orthorhombic NdCoO3 (Pnma) by r2SCAN+U -> average Nd vibrational frequency ω_av 142 cm^-1, average Co vibrational frequency ω_av 322 cm^-1, average O vibrational frequency ω_av 441 cm^-1
CuIn4S8Sb (R3m, no. 160), conduction electrons by r2SCAN with spin–orbit coupling (remark: The undoped crystal's own electrons and holes change the coefficient by 10 μV/K or more up to 10¹⁹ per cm³ at 300 K, up to 10¹⁹ at 600 K and up to 10²⁰ at 900 K, and the second set's often at heavier doping and lower temperature too. Those values hang on the gap, and on giving electrons and holes the same relaxation time. r2SCAN usually makes a gap too narrow. HSE06 gives these bands a gap of 0.36 eV) -> thermoelectric power (TEP) at 900 K with doping of 1e+18 per cubic centimetre -50 μV/K, thermoelectric power (TEP) at 900 K with doping of 1e+19 per cubic centimetre -55 μV/K, thermoelectric power (TEP) at 900 K with doping of 1e+20 per cubic centimetre -77 μV/K